{"compound": "Ba2ZrTiO6", "space_group": "P4mm", "method": "rigid-ion Morse (force field)", "cell volume per atom [Å3/atom]": 13.9}